First-principles data

With HSEsol, we obtain for the neutral point defect Ti$_\text{Mo}$ in Ti$_{4}$Mo in P$\bar{1}$, #2 (30-atom supercell) a N(E) within ~0.4 eV of E$_{F}$ of 0.858 states/eV per atom.
With vdW-DF2, we obtain for a neutral H interstitial in CaCu11Si in P-1 (26-atom cell) a N(E) within ~0.4 eV of E$_{F}$ of 0.301 states/eV per atom.
Calculations on Cr$_{7}$Se$_{8}$ in C2/m, #12 with PBEsol yield a N(E) within ~0.4 eV of E$_{F}$ of 0.609 states/eV per atom, a spin polarization ratio near the Fermi energy of 7.32 % and a maximum site-projected spin moment of 3.072 μ_B.
With N12, we obtain for Pd substituting for Pt (next to 8 Ni and 4 Pt) in Pt3Ni5 in Cmmm (1 in 12) a N(E) within ~0.4 eV of E$_{F}$ of 1.583 states/eV per atom, a spin polarization ratio near the Fermi energy of -40.46 %, a net μ$_{spin}$ per cell of 15.76 μ_B and a maximum site-projected spin moment of 0.644 μ_B.